DFT results

| Formula | System | Theory | Remark | ¹¹⁵In quadrupole coupling C_Q (eQV_zz/h) [MHz] |
|---|---|---|---|---|
| InGaZnO4 (amorphous, low density, 4.75 g/cm³) | In atom (bonded to 4 O and 1 H; to 6 O without the defect; 1.91 Å from the defect) at an O vacancy holding one H (charge -1; as H on metal; the missing O was bonded to 1 In and 3 Zn; nearest metals Zn at 1.7 Å, In at 2.0 Å, Zn at 2.3 Å, Zn at 3.1 Å and Zn at 3.2 Å) | LAK on r2SCAN geometries | such values missed their lab check, which had only other elements; a learned potential made the glass; it may ionize in a larger cell; metals trap two of the electrons, and in HSE06 such forms are almost never as stable as charge +1 | -158 |